DFT results

With SOGGA, we obtain for Pd14MnHf (space group #123) a density of states within about 0.4 eV of the Fermi level of 1.080 states/eV per atom, a spin polarisation near the Fermi level of -0.54 % and a largest spin moment on one atom of 3.820 μB.

With SCAN+rVV10, we obtain for a Pd atom occupying a Si lattice site in η-Fe5Si3 (with 16.7% palladium) a density of states within about 0.4 eV of the Fermi level of 0.615 states/eV per atom, a spin polarisation near the Fermi level of -52.34 %, a net spin moment of the cell of 21.58 μB and a largest spin moment on one atom of 2.727 μB.

Calculations on CaMg2SbAs (space group P3m1) with GW (G0W0@HSE06) yield a theoretical band gap of 1.84 eV.

Calculations on HgK4P2(11-20) surface (space group #166) (11.2 Å thick film) with WC yield an electron affinity of 1.27 eV.